When HfZrTiGeO$_{8}$ in Pmmm, orthorhombic is calculated with HSE03 (remark: doubtful: it includes the strain energy of another functional's geometry), the mixing enthalpy with respect to Pmmm Hf$_{2}$TiGeO$_{8}$ and Pmmm Zr$_{2}$TiGeO$_{8}$ is 0.073 meV/atom.